1. a-Ge–As–Te (24 at.% Ge, 25 at.% As and 51 at.% Te): r²SCAN+rVV10 (remark: a learned potential made the glass) c<sub>v</sub> (harmonic, 500 K) 0.243 J/(g K), c<sub>v</sub> (harmonic, 600 K) 0.244 J/(g K)
2. a-Ta<sub>0.44</sub>Ti<sub>0.3</sub>Si<sub>0.21</sub>La<sub>0.05</sub>O<sub>x</sub>: r²SCAN+rVV10 (remark: a learned potential made the glass) c<sub>v</sub> (harmonic, 500 K) 0.482 J/(g K), c<sub>v</sub> (harmonic, 600 K) 0.503 J/(g K)